Simulation summary

Compound, System, Theory, Remark, Segregation energy from an interstitial site in bulk MoSi2 (negative if bound) (most stable site) [eV]
interfacial F interstitial in the coincidence cell of tetragonal MoSi₂(110) on N-terminated WC-type TaN(0001), "Γ = 1/0.71 atoms/nm², 4:9 interface supercell, twisted by 0.1°, TaN lattice strained 2.8% and 2.5%", r2SCAN meta-GGA, "not checked against measurements; an idealized interface, with no sites tried inside the TaN", -4.93